- ordered In0.25Ga0.75Sb in P-43m, Li_i⁰ center, 32-atom supercell, elemental reference states: DFT (PBE) (remark: doubtful) defect formation energy -0.54 eV
- In2GaAlN4 in P3m1, neutral Al-on-Ga antisite, 32-atom cell, from the pure elements: DFT (PBEsol) (remark: doubtful: it includes the strain energy of another functional's geometry) defect formation energy -1.59 eV
- PbTiSb2 in R3m, V_Pb⁰ center, 28-atom supercell, elemental reference states: DFT (PBE) defect formation energy 0.78 eV
- Na2GaAlO4 in Pc, neutral Al-on-Ga antisite, 32-atom cell, from the pure elements: SevenNet-l3i5 (machine-learned potential) defect formation energy -2.88 eV
- WS2, neutral S-on-W antisite in a sheet, 36-atom cell, S-rich: PET-OMat-S (machine-learned potential) defect formation energy 3.31 eV
- KH3F4 in R-3c, V_F⁰ center (next to 1 H), 32-atom supercell, elemental reference states: PW91 (remark: doubtful: it includes the strain energy of another functional's geometry) defect formation energy 6.00 eV
- Si3Ge3N8 in R3, neutral H interstitial, 28-atom cell, from the pure elements: PBE+D3 (remark: doubtful: it includes the strain energy of another functional's geometry) defect formation energy 2.56 eV
- ordered Ge0.125Si0.875 in R3, V_Si⁰ center (site 1 of 3), Si-rich case, periodic cell with 32 atoms: DFT (PBEsol) defect formation energy 1.47 eV